| Formula | Symmetry | Method | Atomic volume [Å³ per atom] |
|---|---|---|---|
| Zn2CuMgO4 | #6 | MACE-MPA-0 (machine-learned potential) | 12.2 |